DFT results

Compound; Symmetry; Case; Method; Remark; Result
vanadium cobalt germanide (VCo6Ge); P4/mmm; neutral Co antisite on the vanadium site, 32-atom cell, from the pure elements; DFT (PBEsol); doubtful; E_f 1.03 eV
Ta2O5; Pmmn; Cr substituting for Ta, 6.25% Cr; r2SCAN+rVV10; -; net spin magnetisation per cell 1 μ_B
IrO2; P42/mnm; Cr substituting for Ir, 1 in 8; r2SCAN meta-GGA; -; "density of states N(E) averaged over approximately E_F ± 0.4 eV 0.407 states/eV per atom; spin polarization P close to the Fermi level 3.44 %; net spin magnetisation per cell 0.432 μ_B; largest single-site spin moment (m_max) 2.594 μ_B"
tantalum oxide (TaO2); P21/c; -; r2SCAN+rVV10; -; heat of formation -2.90 eV atom⁻¹
LaNi2Zn5 intermetallic; -; thin (010)-oriented layer, about 7 Å thick (on the ordered crystal's own axes), with Hg for the outermost Zn; SCAN+rVV10; -; work function φ 4.17 eV
CrPt2Pd intermetallic; P4/mmm; Co replacing Cr, 1 in 8; r2SCAN meta-GGA; -; "density of states N(E) averaged over approximately E_F ± 0.4 eV 1.131 states/eV per atom; spin polarization P close to the Fermi level 35.29 %; net spin magnetisation per cell 24.66 μ_B; largest single-site spin moment (m_max) 3.299 μ_B"
Cu4Zn3; I4/mmm; Ga substituting for Zn (next to 6 Cu and 8 Zn), 1 in 15; WC; doubtful: it includes the strain energy of another functional's geometry; substitution energy 0.08 eV
Si2CN4; Aea2; Ni replacing Si, 12.5% Ni; DD-r2SCANH; -; "computed maximum gap around the Fermi energy 2.267 eV; computed gap between the highest occupied and lowest unoccupied levels 1.541 eV; net spin magnetisation per cell 4 μ_B; largest single-site spin moment (m_max) 2.050 μ_B"
Ba3SrSb4O14; Amm2; -; DFT (PBEsol); doubtful: the cell and its end members may not have kept one structure; mixing enthalpy with respect to Cmcm Sr2Sb2O7 and Cmcm Ba2Sb2O7 2.194 meV atom⁻¹
palladium antimonide (Pd2Sb); Cc; Ge replacing Sb (9-fold site), 1 in 12; r2SCAN meta-GGA; -; density of states N(E) averaged over approximately E_F ± 0.4 eV 0.307 states/eV per atom
niobium zinc silicide (Nb4ZnSi); P4/mcc; Ge replacing Si, 1 in 4; HSE06 hybrid DFT; -; density of states N(E) averaged over approximately E_F ± 0.4 eV 0.530 states/eV per atom
ilmenite-type ZnSnO3; R-3; (11-20) surface, 8.0 Å film; MACE-MPA-0 (machine-learned potential); -; surface energy 1.03 J m⁻²